crystal & case & method & remark & Bader charge of the attacked S [e] & Bader charge of the leaving S [e] & Bader charge of the molecule's Cl [e] & Bader charge of the transferred H [e] \\
\hline
GeS2 in non-crystalline form & reaction S-S + HCl → S-Cl + H-S of one molecule with one S-S bond, at one 2.06 Å bond picked as typical, with the attacked S bonded to 1 S and 1 Ge, and the leaving S to 1 S and 1 Ge at an angle of 100° to the bond, in the product & r2SCAN+rVV10 & a learned potential made the glass; the molecule splits at another bond first & -0.09 & -0.37 & -0.28 & 0.05 \\